When MoTi₄ [P2₁/m] is calculated with SevenNet-0 (machine-learned potential) (remark: doubtful: it relaxed to a cell whose proportions differ from the given one's by over 8%), the volume is 16.5 Å3/atom.

When CuNiPtTa (100) [I4̄m2] (7.5 Å thick layer) is calculated with GAM, the N(E) within ~0.2 eV of E_F is 0.758 states/eV per atom.

We ran rVV10 on VNi2Te3 [P21/m] and found that its N(E) within ~0.4 eV of E_F is 0.707 states/eV per atom.

When SnScSr (100) [P4/nmm] (9.5 Å thick layer) is calculated with WC (remark: doubtful: it includes the strain energy of another functional's geometry), the surface energy σ is 0.90 J/m².